{"formula": "Lu2GaAlO6", "sg": "P21/c", "xc": "a calculation of Eu²⁺'s light (r2SCAN+U ΔSCF and a learned potential's force constants)", "width of Eu²⁺'s emission band at 300 K [meV]": 418}